PBE run on CdMg₂Ba₃B₃O₉F₃ (space group #146) finished: calculated band gap = 3.54 eV
GFN1-xTB (tight binding) run on AlGa₅P₂As₄ (space group #146), at 6 GPa finished: volume = 21.3 Å³/atom
GFN1-xTB (tight binding) run on PbSi6C7 (space group R3m) finished: mean electron effective mass = 0.54 m_e
HSEsol run on MgTe (space group #186) finished: calculated band gap = 3.15 eV; vs lab value: MgTe (phase not stated): band gap = 3.5 eV (approximate value)
SevenNet-0+D3(BJ) (machine-learned potential) run on BSbO4 (space group I-4) finished: volume = 13.4 Å³/atom
PBE run on Ni₃Pt₃FeCo (space group #115) finished: lattice constant a = 3.712 Å, lattice constant c = 7.537 Å, density = 14.01 g/cm³, mean distance to the nearest neighbour = 2.601 Å
r²SCAN run on PdCuAgCo (space group #156) finished: density of states within about 0.4 eV of the Fermi level = 0.697 states/eV per atom, spin polarisation near the Fermi level = -58.25 %, largest spin moment on one atom = 2.028 μB
PET-OMAD-S (machine-learned potential) run on Ge11Sn3 (space group Cm) finished: volume = 25.2 Å³/atom